Relaxed structures from a DFT study of these cases:
- an O vacancy with added 2 H near the interface of Al2O3 on cation-terminated In0.5Ga0.5As(001)
- an O vacancy near the interface of Al2O3 on cation-terminated In0.5Ga0.5As(001)

They can include metastable forms and reference structures, such as a clean host or a free molecule. Learned potentials proposed many of the starting structures, and made any amorphous part.

A periodic cell (Al58As48Ga28H4In28O97), relaxed in r2SCAN:
263
Lattice="11.849 0 0 0 11.7451 0 0.4268 0.5867 31.418" pbc="T T T"
In 6.546 5.652 0.027
In 0.495 0.114 0.083
Ga 9.112 3.147 0.105
O 7.924 10.622 0.142
Ga 2.69 3.337 0.253
In 11.456 6.62 0.284
In 6.166 0.077 0.467
Ga 2.938 9.177 0.867
Ga 9.012 9.294 0.868
As 4.407 4.771 1.522
As 7.672 1.836 1.667
As 10.278 4.729 1.663
As 1.708 1.694 1.832
As 1.571 7.487 1.844
As 7.559 7.495 1.751
As 10.58 10.803 1.903
As 4.448 10.65 2.006
In 0.078 3.248 3.134
In 5.953 3.304 3.091
Ga 9.051 0.398 3.24
Ga 3.135 6.112 3.208
Ga 8.913 6.104 3.251
In 6.031 8.996 3.297
In 0.117 9.141 3.339
Ga 3.038 0.378 3.401
As 1.716 4.669 4.645
As 7.663 10.579 4.635
As 4.489 1.833 4.722
As 10.336 1.878 4.725
As 7.549 4.669 4.702
As 4.364 7.629 4.743
As 10.323 7.602 4.683
As 1.718 10.586 4.803
In 6.064 0.29 6.149
In 0.126 6.165 6.135
Ga 8.99 9.114 6.142
In 11.92 0.353 6.177
Ga 3.068 3.254 6.17
Ga 8.952 3.274 6.199
In 6.011 6.181 6.189
Ga 3.059 9.124 6.244
As 1.696 1.801 7.641
As 4.412 4.715 7.645
As 10.35 4.734 7.634
As 7.612 7.685 7.63
As 10.336 10.589 7.617
As 7.619 1.777 7.652
As 1.677 7.647 7.653
As 4.442 10.61 7.652
Ga 3.052 0.328 9.11
Ga 8.987 0.305 9.104
In 6.021 3.261 9.119
In 11.934 3.255 9.123
Ga 3.058 6.183 9.099
Ga 9 6.226 9.091
In 6.023 9.145 9.133
In 11.922 9.132 9.111
As 4.415 1.799 10.575
As 10.349 1.757 10.58
As 1.671 4.763 10.564
As 7.631 4.769 10.55
As 4.429 7.632 10.561
As 10.344 7.67 10.602
As 1.662 10.611 10.571
As 7.626 10.611 10.592
Ga 3.038 3.293 11.997
Ga 9.005 3.295 11.994
Ga 3.022 9.09 11.978
In 11.908 0.287 12.112
In 6.056 0.378 12.052
In 6.079 6.245 12.078
In 11.962 6.222 12.094
Ga 8.962 9.128 12.071
As 4.446 10.526 13.358
As 1.667 1.865 13.463
As 7.604 1.941 13.497
As 10.371 4.705 13.509
As 4.411 4.772 13.457
As 1.695 7.706 13.575
As 7.676 7.66 13.613
As 10.272 10.569 13.581
Ga 3.059 12.007 14.688
Ga 8.914 0.439 14.942
In 5.979 3.393 15.004
Ga 3.114 6.212 14.985
In 5.995 9.171 14.974
In 11.974 3.322 15.058
Ga 9.063 6.106 15.079
In 11.775 8.982 15.097
As 4.442 1.621 16.195
As 1.575 10.757 16.156
As 7.48 10.796 16.409
As 10.345 1.804 16.461
As 1.805 4.755 16.492
As 4.58 7.587 16.524
As 7.594 4.743 16.596
As 10.285 7.491 16.73
Ga 2.825 9.065 17.301
Ga 9.675 10.071 17.438
Ga 2.991 2.892 17.607
In 12.027 0.392 17.964
In 6.127 0.762 18.012
Ga 8.891 3.052 17.991
In 6.852 6.88 17.992
O 1.518 7.973 18.113
In 0.364 6.188 18.195
O 1.598 2.02 18.553
O 7.887 1.659 18.895
O 4.352 3.234 18.917
O 2.745 10.041 19.045
H 9.666 3.889 19.051
H 5.048 9.054 19.083
O 8.668 10.157 19.232
O 3.489 6.007 19.469
Al 1.352 8.945 19.546
Al 7.29 9.123 19.473
O 4.562 0.588 19.598
O 0.758 4.585 19.694
Al 4.668 4.785 19.673
O 5.472 9.709 19.671
O 6.185 5.737 19.786
O 11.519 9.298 19.868
Al 1.172 2.908 20.012
O 11.699 11.718 20.013
Al 3.919 10.791 20.113
Al 10.217 10.612 20.158
O 11.817 6.919 20.456
Al 4.417 2.208 20.552
Al 8.033 1.462 20.712
O 11.497 2.476 20.811
O 6.302 2.183 20.912
Al 3.129 6.77 20.94
O 2.303 8.292 20.91
O 2.636 2.887 21.046
O 9.581 0.476 21.116
Al 0.497 5.455 21.181
O 4.795 4.033 21.328
O 7.089 8.252 21.266
Al 11.071 8.288 21.333
Al 6.151 6.514 21.356
O 9.64 9.474 21.434
O 8.592 3.075 21.509
Al 11.471 0.822 21.624
H 6.425 8.795 21.733
O 3.192 10.603 21.778
Al 10.331 3.252 21.925
Al 6.768 3.654 21.911
O 2.162 5.621 21.932
O 7.348 11.888 21.909
O 4.573 6.935 21.971
O 4.319 1.162 22.155
O 11.007 4.87 22.209
O 1.28 0.912 22.403
Al 3.116 4.06 22.384
O 6.981 5.403 22.402
Al 2.178 9.208 22.44
O 9.96 7.334 22.481
O 0.374 9.01 22.542
Al 6.004 1.074 22.606
Al 8.673 8.555 22.607
Al 9.002 11.513 22.809
Al 2.889 12.076 22.842
O 10.889 11.423 23.017
O 11.041 2.312 23.255
O 6.528 2.682 23.366
Al 10.342 5.959 23.483
O 1.658 3.734 23.59
O 2.921 8.087 23.618
O 4.204 4.739 23.673
O 8.607 9.981 23.706
Al 1.073 2.056 23.79
Al 3.842 6.544 23.814
O 7.657 7.708 23.822
Al 11.844 10.217 23.812
O 8.859 1.175 23.946
O 1.837 10.331 24.044
Al 7.292 6.009 24.082
O 8.98 5.188 24.261
O 2.837 1.266 24.369
O 11.79 6.33 24.447
O 6.198 12.187 24.378
Al 7.35 1.769 24.61
Al 1.232 5.087 24.717
O 5.349 6.836 24.689
Al 10.343 1.679 24.904
Al 2.436 8.974 25.079
Al 8.198 8.952 25.141
O 12.125 1.446 25.236
Al 5.074 4.577 25.223
O 2.674 5.936 25.233
O 11.054 9.55 25.234
O 6.825 4.773 25.255
O 6.388 9.54 25.385
O 9.49 7.58 25.578
Al 8.569 4.137 25.723
Al 11.431 7.759 25.704
O 10.273 3.359 25.787
Al 3.721 1.429 25.896
Al 5.429 8.154 25.893
Al 6.109 11.218 25.867
O 4.668 2.983 25.964
O 7.863 2.515 26.066
O 1.278 8.305 26.195
O 3.76 8.746 26.198
O 9.777 0.495 26.268
O 1.083 4.288 26.301
O 4.599 11.774 26.551
O 8.615 9.716 26.719
Al 10.319 10.507 26.706
Al 0.771 1.041 26.846
O 4.57 5.338 26.87
Al 2.659 5.096 27.017
O 2.426 1.476 27.135
Al 11.462 3.661 27.092
O 11.168 6.56 27.055
Al 9.403 6.65 27.073
O 6.611 7.462 27.066
O 12.126 11.167 27.064
O 6.976 12.051 27.207
O 8.745 5.043 27.264
Al 8.491 1.275 27.376
Al 2.629 8.09 27.587
Al 4.893 3.648 27.737
O 11.577 2.062 27.868
O 1.948 6.447 27.968
Al 5.633 6.32 28.113
Al 7.654 8.836 28.057
O 3.144 3.804 28.203
O 10.847 9.448 28.215
O 4.198 7.544 28.384
O 6.068 9.697 28.426
Al 5.449 12.089 28.371
O 4.947 2.078 28.472
O 8.802 2.663 28.538
O 6.29 4.608 28.472
Al 12.14 6.204 28.456
O 8.888 7.466 28.481
Al 0.392 10.407 28.625
Al 8.034 4.218 28.733
O 11.788 4.491 28.683
O 1.991 9.515 28.68
Al 3.114 1.946 28.77
O 9.278 12.049 28.82
Al 10.61 1.396 29.242
O 3.743 11.892 29.156
Al 5.21 8.552 29.425
Al 10.018 8.478 29.475
O 8.456 9.506 29.534
O 6.216 7.111 29.729
O 11.462 7.187 29.684
O 11.791 11.764 29.725
Al 3.047 10.464 29.767
Al 8.12 11.169 29.807
O 6.553 12.013 29.838
O 1.745 2.131 29.917
Al 0.666 3.539 30.031
O 8.346 4.759 30.437
O 10.916 2.68 30.567
O 4.196 9.362 30.582
H 4.146 3.273 30.688
O 1.518 4.667 31.06
O 10.489 8.829 31.186
O 2.158 10.773 31.248

A periodic cell (Al58As48Ga28H4In28O97), relaxed in r2SCAN:
263
Lattice="11.849 0 0 0 11.7451 0 0.4268 0.5867 31.418" pbc="T T T"
In 6.548 5.634 0.035
In 0.476 0.113 0.069
Ga 9.118 3.14 0.114
O 7.907 10.604 0.131
Ga 2.68 3.326 0.249
In 11.453 6.614 0.28
In 6.16 0.073 0.455
Ga 2.93 9.183 0.867
Ga 9.004 9.286 0.859
As 4.397 4.764 1.522
As 7.663 1.83 1.665
As 10.274 4.729 1.668
As 7.552 7.49 1.75
As 1.692 1.688 1.828
As 1.564 7.489 1.84
As 10.566 10.8 1.896
As 4.441 10.656 2.004
In 0.071 3.246 3.133
In 5.942 3.298 3.088
Ga 9.039 0.395 3.236
Ga 3.125 6.112 3.202
Ga 8.904 6.104 3.252
In 6.021 8.996 3.289
In 0.105 9.141 3.332
Ga 3.026 0.379 3.397
As 1.704 4.673 4.642
As 7.649 10.581 4.632
As 4.474 1.835 4.722
As 10.322 1.88 4.72
As 7.535 4.67 4.699
As 4.351 7.634 4.736
As 10.311 7.606 4.683
As 1.703 10.588 4.798
In 6.05 0.292 6.145
In 0.113 6.168 6.131
Ga 8.975 9.119 6.138
In 11.906 0.357 6.171
Ga 3.054 3.259 6.166
Ga 8.938 3.276 6.194
In 5.996 6.187 6.181
Ga 3.045 9.128 6.239
As 1.678 1.809 7.635
As 7.602 1.784 7.649
As 4.395 4.726 7.64
As 10.332 4.742 7.629
As 1.661 7.654 7.65
As 7.593 7.692 7.625
As 4.425 10.616 7.648
As 10.317 10.597 7.611
Ga 3.034 0.337 9.102
Ga 8.97 0.312 9.098
In 6.005 3.275 9.11
In 11.916 3.264 9.117
Ga 3.04 6.192 9.096
Ga 8.981 6.235 9.083
In 11.903 9.141 9.102
In 6.004 9.153 9.13
As 7.613 4.78 10.545
As 4.394 1.816 10.563
As 10.332 1.765 10.575
As 1.648 4.775 10.561
As 4.408 7.644 10.561
As 10.321 7.684 10.594
As 1.638 10.624 10.562
As 7.606 10.622 10.589
In 6.041 0.407 12.037
Ga 3.016 3.303 11.989
Ga 8.987 3.304 11.986
Ga 2.991 9.102 11.968
In 11.891 0.301 12.109
In 11.937 6.238 12.085
In 6.06 6.256 12.072
Ga 8.945 9.142 12.067
As 4.406 10.569 13.329
As 4.389 4.779 13.446
As 1.646 1.882 13.465
As 7.586 1.961 13.495
As 10.355 4.71 13.503
As 1.655 7.729 13.569
As 7.658 7.674 13.608
As 10.25 10.589 13.58
Ga 3.036 0.286 14.7
Ga 8.892 0.459 14.942
In 5.962 9.223 14.918
In 5.956 3.411 15.003
Ga 3.081 6.225 14.952
In 11.964 3.343 15.065
Ga 9.043 6.1 15.069
In 11.742 9.01 15.108
As 4.442 1.626 16.206
As 1.552 10.775 16.171
As 7.464 10.808 16.394
As 10.336 1.819 16.469
As 1.798 4.78 16.497
As 4.539 7.628 16.455
As 7.54 4.783 16.609
As 10.248 7.498 16.728
Ga 2.811 9.088 17.316
Ga 9.627 10.092 17.473
Ga 2.995 2.909 17.607
In 6.903 7.154 17.759
In 12.032 0.419 17.987
In 6.125 0.742 18.03
Ga 8.873 3.062 17.981
O 1.527 7.962 18.127
In 0.329 6.209 18.196
O 1.603 2.046 18.555
O 7.884 1.673 18.899
O 4.366 3.233 18.93
H 9.595 3.943 19.053
H 5.108 9.067 19.076
O 2.754 10.028 19.058
O 8.662 10.154 19.251
O 3.713 6.1 19.484
O 4.564 0.569 19.605
Al 1.357 8.924 19.57
O 0.814 4.618 19.696
Al 4.702 4.745 19.722
H 7.178 5.241 19.726
Al 7.312 9.113 19.678
O 5.489 9.7 19.712
O 6.326 5.68 19.869
O 11.527 9.312 19.874
Al 1.184 2.927 20.021
O 11.71 11.739 20.024
Al 3.941 10.76 20.136
Al 10.229 10.633 20.163
O 11.828 6.947 20.462
Al 4.424 2.177 20.569
Al 8.043 1.471 20.723
O 11.502 2.505 20.804
O 6.309 2.184 20.916
O 2.332 8.28 20.923
Al 3.219 6.794 20.956
O 9.598 0.502 21.121
O 2.653 2.888 21.052
Al 0.533 5.488 21.183
O 7.326 8.121 21.172
O 4.814 4.01 21.352
Al 11.06 8.316 21.352
O 8.59 3.099 21.512
Al 6.288 6.703 21.504
O 9.669 9.544 21.473
Al 11.467 0.849 21.643
O 3.184 10.599 21.787
Al 10.337 3.277 21.926
O 2.219 5.629 21.902
O 7.363 11.881 21.887
Al 6.736 3.635 21.965
O 4.636 6.936 22.009
O 4.332 1.137 22.16
O 11.033 4.893 22.198
O 1.287 0.923 22.403
Al 3.125 4.057 22.4
O 6.994 5.38 22.415
O 9.947 7.359 22.479
Al 8.575 8.54 22.516
O 0.389 9.011 22.546
Al 2.19 9.202 22.452
Al 6.016 1.028 22.618
Al 9.012 11.465 22.793
Al 2.888 12.069 22.849
O 10.899 11.433 23.041
O 11.044 2.308 23.24
O 6.527 2.639 23.39
Al 10.357 5.985 23.469
O 1.65 3.746 23.581
O 2.922 8.076 23.632
O 4.207 4.729 23.68
O 8.57 9.944 23.684
Al 1.086 2.06 23.793
Al 3.839 6.533 23.822
O 7.621 7.656 23.802
Al 11.848 10.21 23.817
O 8.862 1.142 23.938
Al 7.38 5.95 24.082
O 1.844 10.329 24.057
O 9.031 5.141 24.249
O 2.845 1.286 24.364
O 11.804 6.335 24.44
O 6.21 12.141 24.374
Al 7.36 1.723 24.622
Al 1.229 5.081 24.73
O 5.304 6.769 24.765
Al 10.35 1.641 24.885
Al 8.187 8.915 25.107
Al 2.439 8.97 25.092
O 12.132 1.432 25.228
Al 5.087 4.651 25.243
O 2.675 5.915 25.249
O 11.051 9.528 25.23
O 6.859 4.759 25.265
O 6.375 9.499 25.395
O 9.478 7.539 25.554
Al 8.593 4.098 25.727
Al 11.435 7.748 25.699
O 10.28 3.32 25.782
Al 3.733 1.453 25.892
Al 5.416 8.122 25.922
Al 6.101 11.18 25.865
O 4.671 3.017 25.964
O 7.868 2.486 26.074
O 1.277 8.295 26.2
O 3.755 8.744 26.219
O 1.077 4.274 26.306
O 9.779 12.213 26.261
O 4.6 11.782 26.538
O 8.613 9.679 26.697
Al 10.313 10.481 26.697
Al 0.773 1.026 26.84
O 4.571 5.341 26.916
Al 2.658 5.084 27.029
O 11.168 6.556 27.05
O 2.426 1.475 27.125
Al 11.458 3.639 27.09
Al 9.403 6.63 27.064
O 6.607 7.44 27.092
O 12.128 11.15 27.058
O 6.976 12.023 27.199
O 8.773 5.01 27.264
Al 8.494 1.242 27.369
Al 2.623 8.082 27.6
Al 4.897 3.643 27.738
O 11.579 2.044 27.868
O 1.943 6.436 27.977
Al 7.652 8.815 28.042
Al 5.633 6.307 28.145
O 3.142 3.791 28.212
O 10.84 9.436 28.212
O 4.192 7.542 28.404
O 6.069 9.687 28.427
Al 5.442 12.08 28.358
O 4.946 2.068 28.464
O 8.842 2.635 28.543
O 6.309 4.588 28.48
Al 12.133 6.191 28.453
O 8.889 7.445 28.474
Al 12.228 10.404 28.626
Al 8.053 4.193 28.734
O 11.779 4.477 28.679
O 1.977 9.507 28.69
Al 3.11 1.937 28.763
O 9.265 12.02 28.811
O 3.736 11.883 29.144
Al 10.573 1.405 29.23
Al 5.209 8.55 29.434
Al 10.012 8.461 29.468
O 8.448 9.482 29.527
O 11.453 7.171 29.683
O 11.768 11.763 29.721
O 6.205 7.1 29.752
Al 3.039 10.46 29.766
Al 8.102 11.144 29.795
O 6.544 12.006 29.829
O 1.745 2.122 29.917
Al 0.662 3.528 30.025
O 8.354 4.741 30.439
O 10.913 2.673 30.571
O 4.194 9.368 30.587
H 4.146 3.266 30.694
O 1.51 4.658 31.055
O 10.483 8.82 31.18
O 2.151 10.777 31.246

A periodic cell (Al58As48Ga28H4In28O97, charge +4), relaxed in HSE06:
263
Lattice="11.849 0 0 0 11.7451 0 0.4268 0.5867 31.418" pbc="T T T"
In 6.511 5.632 0.05
In 0.497 0.066 0.137
Ga 9.058 3.114 0.093
Ga 2.669 3.28 0.24
O 7.899 10.591 0.163
In 11.421 6.593 0.312
In 6.146 0.029 0.498
Ga 2.924 9.133 0.872
Ga 8.979 9.255 0.876
As 4.405 4.694 1.506
As 10.264 4.669 1.65
As 7.659 1.782 1.668
As 1.714 1.648 1.843
As 1.56 7.43 1.832
As 7.547 7.437 1.761
As 10.574 10.74 1.908
As 4.447 10.583 2.023
In 0.061 3.189 3.103
In 5.944 3.232 3.065
Ga 9.045 0.343 3.219
Ga 3.123 6.038 3.167
Ga 8.908 6.03 3.232
In 6.021 8.923 3.288
In 0.114 9.073 3.318
Ga 3.041 0.312 3.395
As 1.714 4.59 4.61
As 7.672 10.496 4.606
As 4.506 1.759 4.707
As 10.349 1.802 4.702
As 7.549 4.579 4.674
As 4.362 7.538 4.713
As 10.335 7.52 4.656
As 1.72 10.503 4.782
In 6.08 0.199 6.092
In 11.924 0.267 6.119
Ga 3.071 3.175 6.114
Ga 8.957 3.187 6.15
In 0.135 6.079 6.076
In 6.004 6.082 6.12
Ga 9 9.024 6.086
Ga 3.065 9.031 6.194
As 1.712 1.703 7.583
As 7.636 1.674 7.609
As 4.426 4.621 7.605
As 10.375 4.635 7.584
As 1.691 7.539 7.613
As 7.619 7.563 7.559
As 4.471 10.508 7.6
As 10.359 10.489 7.569
Ga 3.085 0.237 9.011
Ga 9.013 0.197 9.021
In 6.026 3.146 9.027
In 11.959 3.151 9.031
Ga 3.071 6.08 9.035
Ga 8.998 6.106 8.99
In 6.037 9.006 9.028
In 11.944 9.03 9.024
As 10.404 1.633 10.511
As 4.445 1.688 10.522
As 1.708 4.626 10.515
As 7.646 4.625 10.481
As 4.462 7.519 10.518
As 10.348 7.55 10.498
As 1.712 10.506 10.478
As 7.634 10.476 10.491
Ga 9.014 3.127 11.87
Ga 3.078 3.169 11.937
In 11.94 6.079 11.927
Ga 3.076 9.022 11.868
Ga 8.989 9.017 11.917
In 6.06 11.951 11.92
In 6.067 6.057 11.968
In 0.168 11.947 11.995
As 7.694 1.654 13.385
As 10.392 4.532 13.378
As 1.663 7.62 13.368
As 10.353 10.444 13.425
As 4.447 10.456 13.365
As 1.765 1.718 13.462
As 4.481 4.585 13.466
As 7.661 7.558 13.471
Ga 3.055 6.165 14.717
Ga 9.037 5.986 14.779
Ga 3.118 11.906 14.805
Ga 9.061 11.961 14.849
In 6.054 2.986 14.863
In 11.9 3.063 14.907
In 11.908 8.979 14.91
In 6.045 9.076 14.855
As 1.803 4.6 16.179
As 7.715 4.496 16.284
As 4.322 7.675 16.296
As 1.536 10.729 16.261
As 4.605 1.399 16.425
As 10.537 7.168 16.427
As 7.501 10.713 16.402
As 10.445 1.541 16.469
Ga 9.01 8.925 16.519
In 5.589 5.619 17.057
Ga 3.148 3.015 17.495
Ga 2.725 9.107 17.556
Ga 9.01 2.98 17.796
In 0.507 0.611 18.14
In 0.793 5.978 18.073
O 4.648 4.045 18.224
O 1.443 7.913 18.257
O 1.719 2.357 18.634
H 8.176 10.697 18.564
In 5.939 0.745 18.691
O 7.929 1.799 18.792
H 9.784 3.914 18.791
O 2.596 10.071 19.165
O 8.409 10.536 19.494
H 7.089 5.803 19.627
O 3.989 0.947 19.733
O 3.498 5.976 19.7
O 0.774 4.835 19.83
Al 4.775 4.862 19.763
O 6.197 6.093 19.847
Al 1.071 8.728 19.763
O 5.521 10.543 19.847
O 11.322 9.5 19.903
O 11.55 11.981 20.029
Al 1.255 3.156 20.135
Al 10.143 10.848 20.249
Al 3.763 10.942 20.183
Al 8.185 1.73 20.543
O 11.871 7.275 20.59
Al 7.023 10.124 20.686
O 6.432 1.426 20.813
O 11.558 2.7 20.873
Al 4.368 2.144 20.986
O 5.359 3.713 20.96
O 2.315 8.353 20.992
Al 3.122 6.848 21.096
O 9.434 0.647 21.204
O 2.794 3.188 21.182
Al 0.393 5.753 21.289
O 7.141 8.439 21.328
O 8.572 3.306 21.38
Al 6.218 6.938 21.548
Al 10.917 8.538 21.467
O 9.507 9.769 21.563
Al 11.446 1.036 21.753
O 3.078 10.695 21.842
Al 10.339 3.451 21.974
Al 6.877 3.8 22.008
O 2.041 5.781 22.085
O 4.561 6.993 22.074
O 7.237 11.153 22.102
O 10.907 5.096 22.25
O 1.3 1.087 22.426
O 4.37 1.077 22.393
O 6.919 5.542 22.398
O 9.844 7.506 22.494
Al 2.148 9.287 22.495
Al 6.114 0.75 22.588
O 0.341 9.154 22.584
Al 2.776 4.222 22.659
Al 8.464 8.637 22.656
Al 9.049 11.358 22.868
O 10.924 11.492 22.999
Al 2.813 12.064 23.013
O 6.64 2.508 23.144
O 10.949 2.352 23.225
O 4.173 4.751 23.565
Al 10.207 6.184 23.609
O 1.424 3.822 23.71
O 2.884 8.171 23.678
O 8.832 1.083 23.902
Al 1.038 2.093 23.908
Al 3.782 6.613 23.864
O 7.554 7.709 23.891
O 8.721 9.914 23.886
Al 11.836 10.316 23.901
Al 7.204 6.024 24.146
O 1.847 10.452 24.102
O 8.901 5.208 24.254
O 2.734 1.39 24.445
O 6.231 12.139 24.392
O 11.731 6.456 24.483
Al 7.345 1.731 24.559
O 5.284 6.775 24.77
Al 1.091 5.199 24.855
Al 10.241 1.677 24.952
Al 2.434 9.062 25.148
Al 4.968 4.67 25.247
O 6.737 4.691 25.183
O 2.653 5.899 25.206
Al 8.175 8.919 25.234
O 12.021 1.416 25.252
O 11.068 9.598 25.295
O 6.37 9.531 25.441
O 9.489 7.544 25.551
Al 8.525 4.133 25.732
O 10.248 3.386 25.789
Al 11.425 7.839 25.787
Al 6.081 11.212 25.907
Al 3.677 1.488 25.965
O 7.874 2.49 25.982
O 4.574 3.058 25.956
Al 5.413 8.155 25.968
O 1.284 8.341 26.228
O 3.754 8.763 26.235
O 9.712 0.492 26.292
O 1.015 4.337 26.382
O 4.555 11.803 26.509
O 8.616 9.675 26.784
Al 10.282 10.524 26.772
Al 0.715 1.056 26.879
O 4.503 5.368 26.912
Al 2.621 5.087 27.098
O 11.153 6.591 27.086
Al 9.386 6.654 27.093
O 6.614 7.428 27.079
O 12.083 11.187 27.109
O 2.365 1.496 27.17
Al 11.386 3.67 27.156
O 8.682 5.064 27.246
O 6.933 12.061 27.234
Al 8.444 1.286 27.41
Al 2.624 8.102 27.632
Al 4.845 3.673 27.752
O 11.511 2.061 27.89
O 1.922 6.464 27.987
Al 7.652 8.815 28.118
O 3.107 3.805 28.248
Al 5.606 6.333 28.155
O 10.85 9.429 28.23
O 4.903 2.087 28.434
O 4.193 7.555 28.401
O 6.074 9.67 28.441
Al 5.439 12.123 28.411
O 8.648 2.694 28.49
O 6.229 4.63 28.481
Al 12.117 6.202 28.492
O 8.884 7.455 28.51
Al 0.394 10.386 28.647
Al 7.961 4.245 28.745
O 11.733 4.496 28.73
O 1.998 9.529 28.691
Al 3.077 1.949 28.811
O 9.262 12.079 28.852
O 3.737 11.904 29.165
Al 10.657 1.319 29.297
Al 10.02 8.466 29.502
Al 5.206 8.553 29.452
O 8.471 9.511 29.557
O 11.465 7.194 29.712
O 6.205 7.113 29.752
Al 3.052 10.474 29.786
Al 8.107 11.169 29.83
O 11.797 11.716 29.765
O 1.683 2.103 29.926
O 6.539 12.016 29.861
Al 0.617 3.516 30.068
O 8.293 4.751 30.45
O 10.864 2.65 30.566
O 4.191 9.365 30.59
H 4.105 3.182 30.666
O 1.499 4.623 31.08
O 10.466 8.789 31.215
O 2.164 10.757 31.264
